We ran DFT (r2SCAN) on the Ti-Co-Rh compound Ti2CoRh in Fm-3m and found that its electrons per atom (filled shells, Ti 3d) is 2.9, its band centre from the Fermi level (filled shells, Ti 3d) is -2.51 eV, its electrons per atom (filled shells, Co 3d) is 7.8, its band centre from the Fermi level (filled shells, Co 3d) is -2.66 eV, its electrons per atom (filled shells, Rh 4d) is 8.2 and its band centre from the Fermi level (filled shells, Rh 4d) is -3.86 eV.
When the ruthenium vanadium chloride RuVCl6 in P31m is calculated with r2SCAN+U+rVV10, the gap slope with pressure is -89.0 meV/GPa, the theoretical gap slope with log volume is 1.33 eV, the theoretical least direct gap slope with log volume is 1.46 eV, the log moment slope with log volume is 0.15 and the hydrostatic bulk modulus is 15.0 GPa.
When the La-Mg-Ga compound LaMg5Ga3 in Cmcm is calculated with DFT (r2SCAN), the unscreened plasma energy of free electrons is 3.40 eV, the least unscreened plasma energy over polarisations is 2.79 eV, the lowest plasmon is 12.15 eV, the plasmonic quality −ε1/ε2 at 633 nm is 0.27, the sunlight absorbed by an opaque piece is 35 % and the daylight through a 10 nm film is 18 %.
When RbAcTa2O7 in P4/mmm is calculated with DFT (r2SCAN), the bulk modulus is 88 GPa.